Relaxed structures from a DFT study of an O vacancy holding one H in amorphous In-Mg oxide (In:Mg = 5:1)

They can include metastable forms and reference structures, such as a clean host or a free molecule. Learned potentials proposed many of the starting structures, and made any amorphous part.

A periodic cell (HIn50Mg10O84, charge +1), relaxed in r2SCAN:
145
Lattice="12.3507 0 0 0 12.3507 0 0 0 12.3507" pbc="T T T"
In 5.035 0.361 0.004
O 5.516 9.301 0.045
O 0.809 11.908 0.166
In 11.565 0.997 0.327
O 9.432 0.372 0.447
In 2.225 6.422 0.385
O 3.344 4.44 0.483
In 11.795 4.262 0.568
O 8.766 6.927 0.73
In 6.926 7.88 0.677
O 1.863 8.676 0.67
O 3.715 11.143 0.811
O 5.424 6.461 0.91
O 5.525 2.169 0.992
In 8.558 2.267 1.034
In 5.61 4.264 1.114
O 7.862 4.307 1.124
O 10.635 2.696 1.341
In 8.605 10.968 1.312
O 6.553 11.952 1.31
In 10.601 7.95 1.502
O 10.777 10.139 1.451
O 10.939 5.822 1.942
In 2.07 12.253 1.877
O 7.327 9.35 2.128
In 5.321 10.345 2.136
O 12.225 0.68 2.417
O 2.322 6.296 2.431
In 2.728 3.898 2.543
O 0.583 3.984 2.464
In 8.908 5.551 2.507
O 2.825 1.683 2.618
O 0.131 7.987 2.682
In 2.231 8.542 2.777
In 5.899 1.241 2.872
O 7.862 1.853 2.891
O 4.721 4.694 2.92
Mg 0.404 5.984 2.887
Mg 5.191 6.615 2.981
O 4.45 8.572 3.05
O 1.875 10.62 3.133
In 11.601 2.565 3.351
O 7.307 6.553 3.425
O 8.985 11.091 3.405
In 10.913 11.753 3.421
O 9.812 7.925 3.561
O 4.874 11.905 3.6
O 9.754 4.037 3.854
In 8.23 9.232 4.073
O 5.124 2.395 4.425
In 11.636 8.389 4.478
O 10.493 1.249 4.63
In 3.194 1.614 4.743
O 2.733 3.705 4.676
In 8.518 2.349 4.759
Mg 4.682 4.367 4.846
O 0.338 6.009 4.861
O 11.758 10.484 4.87
O 2.221 8.45 4.962
O 6.445 9.836 5.081
In 10.896 5.088 5.216
O 5.133 6.492 5.175
In 4.546 8.609 5.226
In 1.763 10.606 5.218
O 1.66 0.386 5.424
O 12.108 3.368 5.432
In 7.355 6.311 5.482
O 7.093 0.936 5.649
O 7.27 4.052 5.565
In 5.478 11.811 5.617
Mg 1.373 4.443 5.76
O 8.483 8.178 6.102
O 3.777 10.478 6.052
Mg 5.822 2.443 6.328
Mg 1.432 7.249 6.358
O 11.9 8.003 6.458
O 9.61 5.678 6.643
O 4.282 1.051 6.651
In 11.182 2.13 6.776
O 4.787 4.114 6.823
In 11.025 10.872 6.817
O 8.95 11.049 6.791
O 9.121 2.42 6.864
In 7.242 9.637 7.116
O 2.099 5.525 7.199
Mg 5.059 6.174 7.287
O 5.296 8.385 7.269
O 0.899 10.66 7.267
In 1.649 0.365 7.51
In 8.052 0.487 7.498
In 8.177 4.266 7.462
In 10.143 7.585 7.456
O 7.04 6.109 7.595
O 11.64 0.362 7.701
O 6.172 11.427 7.691
O 1.592 2.417 7.933
O 2.318 8.267 7.993
In 3.82 9.75 8.062
O 6.585 1.983 8.219
In 3.308 3.776 8.189
O 10.803 9.448 8.397
O 11.114 3.37 8.565
In 4.929 0.591 8.694
In 0.572 9.195 8.813
O 3.124 11.832 8.809
O 4.296 5.771 9.057
Mg 7.609 7.214 9.108
O 7.708 9.201 9.144
In 2.245 6.427 9.193
O 9.059 0.603 9.331
O 0.256 7.133 9.276
O 8.108 4.211 9.531
O 9.573 7.184 9.463
Mg 10.935 0.056 9.552
H 0.841 0.66 9.673
O 4.325 2.521 9.729
In 0.411 2.905 9.727
O 2.045 4.307 9.89
In 9.627 2.785 9.994
O 4.484 9.689 9.991
In 6.406 2.92 10.082
In 9.686 9.408 10.277
O 1.558 9.954 10.593
In 6.397 10.123 10.566
O 6.103 12.31 10.562
O 11.188 1.605 10.701
In 11.251 6.474 10.663
O 11.179 10.862 10.655
In 1.957 12.033 10.671
O 6.988 7.008 10.92
In 5.034 6.236 10.962
Mg 8.207 0.19 11.075
O 3.2 7.203 11.094
O 7.983 2.191 11.34
O 10.235 4.674 11.304
In 2.882 3.024 11.432
O 6.05 4.467 11.392
O 8.265 10.465 11.53
In 8.204 5.316 11.581
O 3.157 0.998 11.726
O 10.985 8.287 11.733
In 3.409 9.326 11.757
O 0.771 2.797 11.899
O 0.404 5.851 12.014
In 12.328 9.945 12.227

A periodic cell (HIn50Mg10O84, charge +1), relaxed in HSE06:
145
Lattice="12.3507 0 0 0 12.3507 0 0 0 12.3507" pbc="T T T"
In 5.034 0.366 0.016
O 5.519 9.291 0.027
O 0.792 11.912 0.186
In 11.541 0.991 0.351
In 2.212 6.423 0.376
O 9.424 0.374 0.462
O 3.334 4.418 0.491
In 11.798 4.27 0.555
O 8.749 6.923 0.728
In 6.916 7.872 0.666
O 1.899 8.661 0.676
O 3.72 11.148 0.816
O 5.444 6.445 0.914
O 5.516 2.159 1.025
In 8.559 2.268 1.043
In 5.6 4.254 1.119
O 7.86 4.304 1.13
O 10.632 2.715 1.33
In 8.625 10.944 1.286
O 6.555 11.945 1.302
O 10.733 10.078 1.365
In 10.598 7.935 1.468
O 10.933 5.834 1.927
In 2.059 12.225 1.892
O 7.316 9.348 2.108
In 5.324 10.347 2.126
O 12.158 0.687 2.442
O 2.305 6.295 2.411
In 2.714 3.889 2.541
O 0.572 3.987 2.454
In 8.909 5.555 2.501
O 2.777 1.658 2.635
O 0.127 7.997 2.692
In 2.233 8.53 2.781
In 5.932 1.226 2.884
O 7.878 1.869 2.905
O 4.706 4.694 2.917
Mg 0.396 5.996 2.887
Mg 5.204 6.608 2.982
O 4.461 8.575 3.055
O 1.887 10.609 3.154
In 11.582 2.604 3.348
O 7.324 6.543 3.441
O 8.998 11.063 3.374
O 9.8 7.955 3.531
In 10.848 11.853 3.525
O 4.924 11.894 3.607
O 9.77 4.072 3.866
In 8.209 9.221 4.045
O 5.128 2.384 4.418
In 11.592 8.467 4.438
O 10.466 1.312 4.647
In 3.204 1.605 4.739
O 2.73 3.682 4.663
In 8.501 2.393 4.776
Mg 4.671 4.352 4.839
O 0.367 5.974 4.853
O 11.726 10.531 4.889
O 2.246 8.455 4.964
O 6.465 9.831 5.09
In 10.925 5.101 5.232
O 5.145 6.494 5.176
In 4.559 8.61 5.225
In 1.79 10.598 5.235
O 1.703 0.364 5.449
O 12.105 3.365 5.456
In 7.344 6.313 5.488
O 7.284 4.066 5.585
In 5.493 11.811 5.626
O 7.109 0.946 5.656
Mg 1.384 4.439 5.747
O 8.481 8.174 6.102
O 3.797 10.467 6.061
Mg 5.818 2.436 6.333
Mg 1.413 7.242 6.325
O 11.87 7.98 6.385
O 4.306 1.039 6.641
O 9.642 5.67 6.656
In 11.168 2.151 6.803
O 4.77 4.105 6.816
O 8.965 11.064 6.835
O 9.119 2.439 6.876
In 11.034 10.875 6.853
In 7.257 9.643 7.116
O 2.098 5.523 7.19
Mg 5.065 6.161 7.282
O 5.303 8.387 7.26
O 0.894 10.654 7.27
In 10.141 7.59 7.43
In 1.641 0.356 7.523
In 8.049 0.5 7.508
In 8.202 4.287 7.47
O 7.047 6.107 7.593
O 11.641 0.377 7.701
O 6.186 11.429 7.686
O 1.614 2.394 7.972
O 2.318 8.272 7.992
In 3.834 9.734 8.061
O 6.571 1.964 8.232
In 3.311 3.77 8.194
O 10.833 9.423 8.385
O 11.123 3.353 8.597
In 4.923 0.588 8.691
In 0.589 9.191 8.823
O 3.12 11.838 8.811
O 4.3 5.776 9.048
Mg 7.615 7.216 9.105
O 7.697 9.2 9.146
In 2.255 6.422 9.17
O 9.058 0.636 9.337
O 0.278 7.131 9.275
O 9.58 7.192 9.429
O 8.11 4.187 9.531
Mg 10.93 0.082 9.56
H 0.828 0.641 9.686
O 4.336 2.53 9.729
In 0.424 2.902 9.735
O 2.059 4.308 9.881
In 9.63 2.782 10.016
O 4.476 9.707 9.993
In 6.414 2.911 10.082
In 9.681 9.402 10.252
In 11.254 6.474 10.636
O 1.542 9.967 10.61
In 6.391 10.136 10.564
O 11.156 10.863 10.621
O 6.09 12.309 10.572
O 11.185 1.606 10.733
In 1.958 12.038 10.684
O 6.988 6.976 10.911
In 5.04 6.213 10.951
Mg 8.207 0.195 11.079
O 3.216 7.18 11.096
O 10.225 4.696 11.297
O 7.979 2.194 11.356
In 2.885 3.025 11.423
O 6.042 4.449 11.398
O 8.265 10.471 11.505
In 8.197 5.306 11.594
O 3.168 1.002 11.707
O 10.984 8.275 11.687
In 3.414 9.312 11.755
O 0.778 2.82 11.876
O 0.396 5.854 12.005
In 12.285 9.964 12.193

A periodic cell (HIn50Mg10O84, charge -1), relaxed in r2SCAN:
145
Lattice="12.3507 0 0 0 12.3507 0 0 0 12.3507" pbc="T T T"
O 0.755 2.762 0.124
O 5.482 9.307 0.078
O 0.916 11.975 0.142
In 11.692 1.111 0.288
In 2.222 6.427 0.398
O 9.465 0.388 0.465
O 3.323 4.429 0.473
In 11.762 4.307 0.64
O 8.759 6.964 0.714
In 6.894 7.873 0.715
O 1.897 8.644 0.661
O 5.415 2.157 0.915
O 5.374 6.451 0.894
O 3.636 11.156 0.911
In 8.579 2.279 1.059
In 5.59 4.244 1.072
O 7.857 4.33 1.144
O 6.474 11.976 1.245
In 8.53 11.023 1.314
O 10.602 2.716 1.394
O 10.815 10.212 1.444
In 10.609 8.012 1.471
O 10.92 5.872 1.921
In 2.016 12.243 1.987
O 7.29 9.379 2.135
In 5.278 10.349 2.131
O 12.261 0.667 2.42
O 2.311 6.282 2.449
In 8.903 5.602 2.52
O 2.864 1.685 2.622
In 2.678 3.921 2.574
O 0.542 4.061 2.611
O 0.115 8.015 2.636
In 5.784 1.233 2.784
In 2.201 8.561 2.769
O 7.749 1.861 2.86
O 4.721 4.636 2.903
Mg 0.375 6.021 2.92
Mg 5.127 6.577 2.966
O 4.41 8.544 3.033
O 1.801 10.605 3.197
In 11.62 2.553 3.328
In 10.931 11.674 3.298
O 7.247 6.568 3.374
O 8.96 11.118 3.383
O 9.759 7.964 3.49
O 4.874 11.889 3.621
O 9.725 4.077 3.869
In 8.21 9.272 4.088
O 10.446 1.257 4.518
O 5.164 2.337 4.462
In 11.585 8.288 4.464
In 3.212 1.613 4.748
In 8.446 2.377 4.693
O 2.767 3.701 4.692
O 0.112 6.219 4.849
O 11.698 10.419 4.789
Mg 4.734 4.318 4.851
O 2.185 8.417 4.948
O 5.094 6.444 5.146
O 6.39 9.761 5.06
In 4.467 8.569 5.201
In 10.916 4.988 5.292
In 1.675 10.579 5.28
O 1.677 0.389 5.427
O 12.172 3.322 5.422
In 7.292 6.327 5.444
O 7.242 4.109 5.507
In 5.494 11.752 5.628
O 7.124 0.865 5.703
O 3.727 10.446 6.011
Mg 1.541 4.068 6.113
O 8.481 8.079 6.072
Mg 1.362 7.234 6.326
Mg 5.835 2.362 6.372
O 11.865 8.184 6.499
In 11.142 1.969 6.58
O 4.26 0.994 6.702
O 9.108 2.491 6.733
In 10.916 10.657 6.731
O 8.791 10.85 6.687
O 4.846 4.075 6.849
O 9.713 5.619 6.774
In 7.183 9.519 7.114
O 2.079 5.604 7.166
O 5.264 8.287 7.219
Mg 5.036 6.149 7.266
O 0.78 10.755 7.25
In 8.322 0.465 7.434
In 8.165 4.27 7.426
O 10.749 0.213 7.464
In 1.97 0.456 7.503
O 1.874 2.657 7.519
In 10.174 7.531 7.516
O 7.03 6.101 7.593
O 5.977 11.205 7.697
O 2.316 8.315 7.986
In 3.905 9.749 8.041
O 6.678 1.91 8.201
O 11.16 3.236 8.381
In 3.525 3.735 8.384
H 0.456 0.687 8.545
O 10.755 9.413 8.457
In 5.077 0.517 8.732
In 0.587 9.266 8.783
O 3.244 11.739 8.81
O 4.293 5.729 9.054
In 2.208 6.421 9.139
Mg 7.616 7.174 9.132
O 0.226 7.173 9.245
O 7.708 9.157 9.156
In 0.555 2.732 9.323
O 9.042 0.679 9.402
Mg 10.945 0.097 9.454
O 8.18 4.189 9.499
O 9.562 7.138 9.523
O 4.488 2.436 9.831
O 1.972 4.304 9.87
In 9.745 2.812 9.983
O 4.54 9.496 9.979
In 6.526 2.876 10.091
O 1.981 1.556 10.244
In 9.675 9.416 10.299
O 6.227 12.25 10.543
O 11.363 1.659 10.623
O 1.55 10.016 10.583
In 6.407 10.085 10.583
O 11.129 10.937 10.631
In 11.279 6.494 10.681
In 2.407 12.006 10.846
O 6.967 7.019 10.938
In 5.028 6.221 10.959
Mg 8.245 0.201 11.11
O 3.172 7.15 11.062
O 10.25 4.68 11.309
O 8.072 2.233 11.373
O 6.112 4.478 11.366
In 2.609 3.03 11.519
In 8.219 5.322 11.588
O 8.268 10.43 11.57
O 11.02 8.339 11.727
In 3.403 9.272 11.723
O 0.411 5.842 12.017
In 4.92 0.355 12.23
In 12.32 10.074 12.159

A periodic cell (HIn50Mg10O84, charge -1), relaxed in HSE06:
145
Lattice="12.3507 0 0 0 12.3507 0 0 0 12.3507" pbc="T T T"
O 5.487 9.297 0.054
O 0.895 11.994 0.147
O 0.701 2.798 0.159
In 11.682 1.14 0.299
In 2.221 6.429 0.397
O 9.451 0.393 0.473
O 3.307 4.416 0.492
In 11.722 4.339 0.653
O 8.742 6.967 0.715
In 6.886 7.87 0.686
O 2.014 8.581 0.693
O 5.406 2.136 0.945
O 5.403 6.428 0.894
O 3.64 11.15 0.948
In 8.572 2.277 1.06
In 5.569 4.221 1.075
O 7.846 4.328 1.15
O 6.467 11.964 1.243
In 8.51 11.025 1.296
O 10.581 2.735 1.398
O 10.796 10.217 1.425
In 10.606 8.03 1.462
O 10.897 5.898 1.917
In 2.003 12.224 1.99
O 7.271 9.372 2.111
In 5.269 10.341 2.126
O 12.22 0.661 2.421
O 2.282 6.252 2.445
In 8.89 5.607 2.512
O 2.796 1.682 2.636
In 2.651 3.946 2.599
O 0.511 4.07 2.629
O 0.114 8.037 2.625
In 5.817 1.21 2.793
In 2.214 8.547 2.781
O 7.76 1.87 2.864
O 4.71 4.644 2.903
Mg 0.353 6.04 2.907
Mg 5.165 6.571 2.969
O 4.427 8.533 3.053
O 1.802 10.593 3.206
In 11.613 2.554 3.32
In 10.897 11.688 3.311
O 7.275 6.58 3.405
O 8.947 11.1 3.358
O 9.766 8.004 3.477
O 4.916 11.877 3.629
O 9.715 4.107 3.877
In 8.188 9.252 4.047
O 5.167 2.333 4.445
In 11.582 8.316 4.448
O 10.438 1.286 4.513
In 3.225 1.607 4.732
In 8.443 2.4 4.694
O 2.766 3.685 4.699
Mg 4.726 4.308 4.849
O 0.08 6.251 4.823
O 11.667 10.438 4.796
O 2.198 8.413 4.947
O 6.42 9.751 5.072
O 5.112 6.438 5.154
In 4.486 8.558 5.207
In 10.928 4.996 5.281
In 1.697 10.567 5.279
O 1.719 0.369 5.431
O 12.171 3.332 5.435
O 7.261 4.119 5.523
In 7.291 6.33 5.462
In 5.504 11.746 5.632
O 7.136 0.863 5.694
O 3.743 10.424 6.005
Mg 1.555 4.042 6.132
O 8.489 8.078 6.089
Mg 1.346 7.233 6.304
Mg 5.837 2.35 6.365
O 11.856 8.186 6.477
In 11.127 1.988 6.572
O 4.285 0.975 6.68
O 9.108 2.496 6.728
O 4.834 4.061 6.844
O 9.751 5.613 6.784
In 10.933 10.669 6.752
O 8.808 10.874 6.771
In 7.202 9.527 7.115
O 2.033 5.609 7.154
O 5.276 8.28 7.214
O 0.797 10.734 7.237
Mg 5.051 6.128 7.266
In 8.322 0.493 7.433
In 8.198 4.284 7.424
O 10.805 0.23 7.458
In 1.98 0.432 7.489
O 1.904 2.633 7.531
In 10.179 7.54 7.497
O 7.043 6.092 7.597
O 5.955 11.178 7.693
O 2.335 8.314 7.996
In 3.927 9.744 8.032
O 6.687 1.881 8.19
O 11.179 3.21 8.39
In 3.551 3.701 8.403
O 10.794 9.41 8.458
H 0.506 0.657 8.587
In 5.081 0.505 8.722
In 0.615 9.255 8.78
O 3.243 11.745 8.801
O 4.291 5.701 9.042
In 2.215 6.405 9.116
Mg 7.628 7.173 9.128
O 7.689 9.154 9.165
In 0.578 2.703 9.3
O 0.255 7.178 9.273
Mg 10.94 0.136 9.443
O 9.052 0.728 9.387
O 8.184 4.165 9.488
O 9.579 7.164 9.498
O 4.525 2.401 9.786
O 1.972 4.289 9.857
In 9.76 2.827 9.988
O 4.525 9.535 9.981
In 6.546 2.847 10.077
O 1.976 1.574 10.309
In 9.653 9.419 10.263
O 6.24 12.258 10.543
O 11.365 1.673 10.636
O 1.502 10.034 10.608
In 6.397 10.109 10.581
O 11.034 10.981 10.616
In 11.284 6.524 10.685
In 5.031 6.177 10.947
O 6.965 6.968 10.921
In 2.429 12.013 10.852
Mg 8.273 0.206 11.096
O 3.192 7.112 11.051
O 10.233 4.72 11.305
O 8.084 2.242 11.377
O 6.098 4.438 11.367
In 2.518 3.071 11.559
In 8.2 5.303 11.604
O 8.261 10.428 11.558
O 11.004 8.366 11.716
In 3.409 9.257 11.712
O 0.399 5.853 12.033
In 12.223 10.16 12.113
In 4.914 0.347 12.235

A periodic cell (In50Mg10O85), relaxed in r2SCAN:
145
Lattice="12.3507 0 0 0 12.3507 0 0 0 12.3507" pbc="T T T"
O 5.527 9.292 0.047
O 0.841 11.908 0.164
In 11.58 0.998 0.342
In 2.228 6.415 0.397
O 9.431 0.371 0.495
In 11.785 4.255 0.549
O 3.342 4.434 0.506
O 8.769 6.947 0.72
In 6.923 7.873 0.691
O 1.903 8.654 0.666
O 3.732 11.13 0.799
O 5.413 6.456 0.91
O 5.528 2.168 0.985
In 8.562 2.272 1.021
In 5.604 4.26 1.122
O 7.863 4.319 1.115
In 8.586 10.979 1.328
O 6.547 11.947 1.334
O 10.624 2.709 1.367
In 10.607 7.981 1.5
O 10.779 10.174 1.458
O 10.937 5.837 1.896
In 2.097 12.259 1.876
O 7.328 9.35 2.139
In 5.315 10.337 2.143
O 12.244 0.678 2.419
O 2.314 6.292 2.445
O 0.573 4 2.463
In 8.918 5.57 2.5
O 2.843 1.684 2.643
In 2.706 3.911 2.591
O 0.13 8.022 2.634
In 2.225 8.553 2.774
In 5.877 1.246 2.871
O 7.828 1.891 2.873
O 4.713 4.69 2.933
Mg 0.382 5.996 2.864
Mg 5.178 6.61 2.981
O 4.449 8.564 3.047
O 1.908 10.632 3.145
In 11.602 2.574 3.335
O 7.291 6.555 3.403
O 8.987 11.099 3.417
In 10.936 11.716 3.388
O 9.815 7.924 3.551
O 4.881 11.898 3.606
O 9.744 4.07 3.857
In 8.251 9.241 4.085
O 5.13 2.401 4.433
In 11.662 8.311 4.489
O 10.469 1.265 4.582
In 8.505 2.373 4.73
O 2.715 3.694 4.714
In 3.203 1.601 4.781
O 0.182 6.198 4.803
O 11.764 10.439 4.837
Mg 4.664 4.363 4.863
O 2.219 8.438 4.956
O 6.447 9.808 5.077
In 10.905 5.082 5.237
O 5.122 6.49 5.176
In 4.531 8.603 5.226
In 1.757 10.604 5.24
O 12.1 3.377 5.404
O 1.675 0.372 5.453
O 7.277 4.088 5.541
In 7.333 6.323 5.465
O 7.122 0.929 5.638
In 5.506 11.792 5.614
O 3.79 10.463 6.045
Mg 1.457 4.012 6.129
O 8.499 8.139 6.099
Mg 5.847 2.426 6.325
Mg 1.421 7.171 6.304
O 11.931 8.091 6.524
O 4.347 1.028 6.639
In 11.128 2.094 6.691
O 9.673 5.648 6.725
O 8.927 10.986 6.743
O 9.09 2.449 6.839
O 4.838 4.114 6.832
In 11.01 10.799 6.787
In 7.244 9.603 7.115
O 2.085 5.516 7.201
Mg 5.057 6.181 7.292
O 5.298 8.374 7.271
O 0.911 10.66 7.27
O 11.526 0.314 7.536
In 8.096 0.459 7.481
In 8.16 4.286 7.451
In 10.174 7.568 7.486
In 1.602 0.418 7.557
O 1.721 2.584 7.563
O 7.04 6.127 7.593
O 6.209 11.409 7.683
O 2.345 8.227 7.981
In 3.812 9.745 8.061
O 6.611 1.966 8.222
In 3.413 3.744 8.253
O 10.802 9.45 8.436
O 11.163 3.275 8.529
In 4.966 0.559 8.679
In 0.59 9.16 8.751
O 3.176 11.801 8.803
O 4.294 5.729 9.059
Mg 7.62 7.217 9.117
In 2.226 6.383 9.175
O 7.714 9.2 9.152
O 9.142 0.605 9.284
O 0.248 7.11 9.269
Mg 11.146 0.155 9.53
O 0.821 0.75 9.519
O 8.097 4.212 9.525
O 9.571 7.185 9.485
In 0.421 2.816 9.745
O 4.347 2.467 9.76
In 9.615 2.788 9.936
O 2.049 4.212 9.889
O 4.503 9.635 9.988
In 6.42 2.884 10.099
In 9.693 9.453 10.278
O 1.542 9.928 10.575
In 6.405 10.123 10.569
O 6.127 12.294 10.553
In 11.251 6.493 10.681
O 11.123 10.948 10.698
In 2.056 11.984 10.688
O 11.072 1.674 10.813
O 6.976 6.995 10.919
In 5.032 6.215 10.964
Mg 8.345 0.177 11.051
O 3.191 7.163 11.077
O 7.989 2.161 11.328
O 10.231 4.696 11.291
O 6.047 4.449 11.393
In 2.857 2.996 11.487
O 8.265 10.471 11.542
In 8.208 5.319 11.575
O 10.995 8.318 11.732
In 3.421 9.292 11.745
O 3.178 0.989 11.78
O 0.762 2.775 11.959
O 0.422 5.834 11.994
In 12.311 9.988 12.195
In 5.074 0.353 12.345

A periodic cell (HIn50Mg10O84, charge +1), relaxed in r2SCAN:
145
Lattice="12.3507 0 0 0 12.3507 0 0 0 12.3507" pbc="T T T"
O 5.473 9.307 0.038
O 0.827 11.843 0.155
In 11.203 0.24 0.446
In 2.24 6.389 0.358
O 9.134 0.332 0.507
In 11.747 4.183 0.534
O 3.292 4.391 0.491
O 1.878 8.662 0.63
O 8.76 6.991 0.72
In 6.9 7.906 0.658
O 3.672 11.132 0.803
O 5.522 2.171 0.95
O 5.412 6.465 0.896
In 8.554 2.332 1.045
In 5.565 4.267 1.088
O 7.843 4.356 1.123
O 10.64 2.566 1.292
O 10.79 10.336 1.442
In 8.394 10.958 1.397
O 6.418 11.935 1.355
In 10.584 8.02 1.507
O 10.91 5.826 1.864
In 2.027 12.253 1.853
O 7.219 9.325 2.174
In 5.196 10.343 2.158
O 12.148 0.549 2.422
O 0.545 3.948 2.416
O 2.267 6.283 2.409
In 8.925 5.582 2.499
O 2.784 1.678 2.614
In 2.687 3.906 2.581
O 0.096 8.043 2.617
In 5.881 1.243 2.839
Mg 0.338 5.984 2.81
In 2.204 8.523 2.765
O 7.848 1.843 2.881
O 4.692 4.718 2.906
Mg 5.216 6.624 2.977
O 4.42 8.548 3.05
O 1.922 10.612 3.129
In 11.58 2.485 3.261
O 7.338 6.596 3.432
O 9.829 7.949 3.534
O 8.91 11.048 3.451
In 10.863 11.635 3.481
O 4.817 11.947 3.641
O 9.777 4.013 3.819
In 8.203 9.161 4.078
O 5.163 2.421 4.4
In 11.667 8.284 4.514
O 10.484 1.214 4.627
In 3.253 1.55 4.716
In 8.515 2.354 4.736
O 2.739 3.662 4.698
Mg 4.663 4.373 4.827
O 0.162 6.194 4.77
O 2.204 8.424 4.94
O 11.765 10.406 4.89
O 6.461 9.822 5.096
In 10.928 5.012 5.222
O 5.17 6.503 5.161
In 4.548 8.604 5.22
In 1.774 10.597 5.212
O 12.128 3.319 5.426
O 1.69 0.383 5.466
In 7.394 6.301 5.481
O 7.371 4.084 5.559
In 5.528 11.801 5.618
O 7.136 0.931 5.652
O 3.805 10.466 6.017
Mg 1.493 3.986 6.094
O 8.555 8.159 6.123
Mg 5.875 2.44 6.3
Mg 1.432 7.147 6.282
O 4.355 1.058 6.629
O 11.954 8.098 6.567
In 11.14 1.991 6.657
O 9.748 5.645 6.732
O 4.918 4.161 6.782
O 9.015 11.049 6.843
O 9.127 2.405 6.855
In 11.087 10.809 6.857
In 7.298 9.634 7.118
O 2.071 5.481 7.199
O 0.944 10.649 7.245
Mg 5.158 6.259 7.259
O 5.349 8.393 7.254
In 8.094 0.489 7.518
In 8.255 4.278 7.474
In 10.209 7.577 7.523
In 1.681 0.381 7.554
O 7.122 6.129 7.592
O 11.686 0.34 7.731
O 1.764 2.589 7.651
O 6.241 11.427 7.691
O 2.387 8.234 7.915
In 3.852 9.767 8.03
O 6.615 1.978 8.228
In 3.56 3.845 8.232
O 11.13 3.207 8.557
O 10.871 9.512 8.559
In 4.972 0.58 8.679
In 0.647 9.138 8.73
O 3.208 11.796 8.774
O 4.398 5.828 9.006
In 2.325 6.471 9.14
Mg 7.659 7.238 9.113
O 7.761 9.219 9.152
O 0.304 7.099 9.299
O 9.118 0.643 9.379
In 0.621 3.184 9.369
O 8.162 4.204 9.536
O 9.614 7.192 9.517
Mg 10.986 0.064 9.587
O 4.375 2.504 9.749
O 2.245 4.392 9.854
O 4.52 9.56 9.945
In 9.691 2.776 10.067
In 6.457 2.932 10.088
In 9.695 9.458 10.367
O 1.54 10 10.516
In 1.706 12.238 10.506
In 6.386 10.092 10.555
O 6.099 12.288 10.578
In 11.289 6.489 10.707
In 5.056 6.286 10.946
O 7.006 7.036 10.911
O 11.057 11.026 10.943
O 11.168 1.478 10.993
Mg 8.14 0.191 11.073
O 3.199 7.196 11.071
H 12.023 2.046 11.272
O 8.009 2.215 11.345
O 10.233 4.66 11.296
In 2.865 2.996 11.409
O 6.048 4.495 11.37
O 0.674 2.928 11.506
In 8.209 5.344 11.576
O 8.206 10.412 11.592
O 3.066 0.989 11.736
In 3.384 9.384 11.691
O 11.024 8.321 11.764
O 0.398 5.809 12.048
In 0.13 9.843 12.203
In 4.954 0.356 12.332
